| crystal | symmetry | functional | result |
|---|---|---|---|
| RbMgAuS2 | Cmme | r²SCAN+rVV10 | average partial charge on rubidium by Bader partitioning 0.84 e; average partial charge on magnesium by Bader partitioning 1.67 e; average partial charge on gold by Bader partitioning -0.06 e; average partial charge on sulfur by Bader partitioning -1.23 e |
| Sr4PdZn | C2/c | r2SCAN | average partial charge on strontium by Bader partitioning 1.06 e; average partial charge on palladium by Bader partitioning -2.41 e; average partial charge on zinc by Bader partitioning -1.83 e |